Crystal  Case  Functional  Remark  Thermodynamic threshold energy at 0 K [eV]
the gas-phase dissociative electron attachment e⁻ + AlCl2(hmds) → AlCl2⁻ + hmds  hmds: bis(trimethylsilyl)amido  B2GP-PLYP-D3(BJ)//ωB97X-D3(BJ)  not checked against measurements  2.69
gas-phase ion-pair formation e⁻ + InH(NMe2) → InH⁻ + NMe2⁺ (rearranged) + e⁻  -  B2GP-PLYP-D3(BJ)//ωB97X-D3(BJ)  not checked against measurements  6.61
gas-phase dissociative ionization e⁻ + Si(NMe2)3(OMe) → Si(NMe2)2(OMe) + NMe2⁺ (rearranged) + 2 e⁻  -  ωB97M-V//ωB97X-D3(BJ)  not checked against measurements  10.13
the gas-phase dissociative ionization e⁻ + BMe2(NC4H8) → BMe2 + NC4H8⁺ (rearranged) + 2 e⁻  ligand: pyrrolidino  ωB97M-V//ωB97X-D3(BJ)  not checked against measurements  10.55
dissociative ionization of gaseous C₂F₅CH=CH₂ to CH₂CHCF₂CF₂⁺ + F + 2e⁻ by electron impact  parent molecule: 3,3,4,4,4-pentafluoro-1-butene  CCSD(T)//ωB97X-D3(BJ)  -  13.77
electron-induced gas-phase heterolytic cleavage of TiCl₃(OAc) to TiCl₃⁻ and OAc⁺ with rearrangement of the cation  -  CCSD(T)//ωB97X-D3(BJ)  not checked against measurements; some of this molecule's thresholds have a large triples correction  10.02
the gas-phase dissociative ionization e⁻ + Ti(NMe2)3(SMe) → Ti(NMe2)2(SMe)⁺ (rearranged) + NMe2 + 2 e⁻  -  B2GP-PLYP-D3(BJ)//ωB97X-D3(BJ)  not checked against measurements  9.44
gas-phase dissociative ionization e⁻ + Sc(OH)(OEt)2 → Sc(OEt)2⁺ + OH + 2 e⁻  -  ωB97M-V//ωB97X-D3(BJ)  not checked against measurements  10.98
gas-phase dissociative electron attachment e⁻ + CoCp(CO)(OH2) → Co(CO)(OH2) + Cp⁻  -  PBE0-D3(BJ)//ωB97X-D3(BJ)  not checked against measurements; a ground state's spin is unsure  1.31
gas-phase dissociative electron attachment e⁻ + Ni(CO)(PH₃) → Ni(PH₃)⁻ (as loosely held pieces) + CO  -  r²SCAN-D4//ωB97X-D3(BJ)  not checked against measurements; the double hybrid and the other functionals disagree; another form is lower in this method  2.47
gas-phase dissociative ionization e⁻ + Hf(OMe)4(thf) → Hf(OMe)4⁺ + THF + 2 e⁻  thf: tetrahydrofuran  r²SCAN-D4//ωB97X-D3(BJ)  not checked against measurements  9.30
the gas-phase dissociative ionization e⁻ + Hf(OMe)4 → Hf(OMe)3⁺ + OCH3 + 2 e⁻  -  CCSD(T)//ωB97X-D3(BJ)  not checked against measurements  11.12
gas-phase dissociative ionization e⁻ + Fe(CO)4(NMe3) → Fe(CO)4 + NMe3⁺ + 2 e⁻  -  PBE0-D3(BJ)//ωB97X-D3(BJ)  not checked against measurements; the double hybrid and the other functionals disagree; a ground state's spin is unsure  8.56
gas-phase dissociative ionization e⁻ + BMe2(tBu) → BMe(tBu) + CH3⁺ + 2 e⁻  -  CCSD(T)//ωB97X-D3(BJ)  not checked against measurements  14.19
gas-phase dissociative ionization e⁻ + NbF4(OtBu) → NbF4 + OtBu⁺ (rearranged) + 2 e⁻  -  PBE0-D3(BJ)//ωB97X-D3(BJ)  not checked against measurements  9.88
gas-phase dissociative electron attachment e⁻ + Pt(CO)2(PMe3) → Pt(CO)2⁻ + PMe3  -  r²SCAN-D4//ωB97X-D3(BJ)  not checked against measurements  0.40
gas-phase e⁻ + Fe(CO)₃(OC4H8) → Fe(CO)₃ + [OC4H8]⁺ + 2 e⁻  thf: tetrahydrofuran  ωB97M-V//ωB97X-D3(BJ)  not checked against measurements  10.23
gas-phase dissociative electron attachment e⁻ + GaCl2(iPr-amd) → GaCl(iPr-amd)⁻ + Cl  iPr-amd: N,N'-diisopropylacetamidinato  r²SCAN-D4//ωB97X-D3(BJ)  not checked against measurements  2.79
gas-phase dissociative ionization e⁻ + Te(NMe2)2 → Te(NMe2) + NMe2⁺ (rearranged) + 2 e⁻  -  r²SCAN-D4//ωB97X-D3(BJ)  not checked against measurements  7.46
gas-phase dissociative electron attachment e⁻ + Se(NEtMe)2 → Se(NEtMe) + NEtMe⁻  -  r²SCAN-D4//ωB97X-D3(BJ)  not checked against measurements  0.99
gas-phase dissociative ionization e⁻ + ScCp2H → ScCpH + Cp⁺ + 2 e⁻  -  PBE0-D3(BJ)//ωB97X-D3(BJ)  not checked against measurements  12.58
gas-phase dissociative ionization e⁻ + VPhCl3 → VPhCl2 + Cl⁺ + 2 e⁻  -  ωB97M-V//ωB97X-D3(BJ)  not checked against measurements  16.18
the gas-phase dissociative electron attachment e⁻ + Cu(acac)(py) → Cu(py)⁻ (as loosely held pieces) + acac  acac: acetylacetonato, py: pyridine  PBE0-D3(BJ)//ωB97X-D3(BJ)  not checked against measurements  3.15
gas-phase dissociative ionization e⁻ + V(NtBu)Br3 → V(NtBu)Br2⁺ + Br + 2 e⁻  -  ωB97M-V//ωB97X-D3(BJ)  not checked against measurements  11.14